formula	system	functional	remark	energy difference between substitutional Sn and the most stable state of Sn there [eV]
Sn diffusion along the coincident-site Rh(111)/Al2O3(0001) heterointerface (Al-terminated α-Al2O3)	matched at 3:1 surface cells, rotated by 30°, Al2O3 strained by -2.2% and -2.2%	GGA-PBEsol	the same calculation in r2SCAN missed its lab check; an idealized interface; the cell's two interfaces act on each other across the thin layer	0.00